dielectric-dependent range-separated hybrid r²SCAN run on Cr on Mo's site beside an adatom of H in free-standing monolayer 2H-MoSe2 (remark: the defect holds the carrier little better than the perfect sheet does; the same atoms are lower as another defect; such values missed their lab check) finished: (2-/1-) defect level above the top of the valence band = 2.58 eV, (2-/1-) defect level below the bottom of the conduction band = -0.14 eV, (-1/-2) transition level referenced to vacuum = -3.41 eV
HISS run on Si, substitutional cadmium atom (Cd(Si)), net magnetization 3 μB (q = +1), 2 μB (q = 0) (remark: the spin is unsure; this method missed its lab check) finished: (0/1+) defect level above the top of the valence band = 0.32 eV, (0/1+) defect level below the bottom of the conduction band = 1.10 eV